compound, symmetry, theory, mean atomic volume [A^3/atom]
TiTe3Se, "Ama2, #40", HSE06, 27.7
HgNi4Hf, "F-43m, #216", LDA, 12.6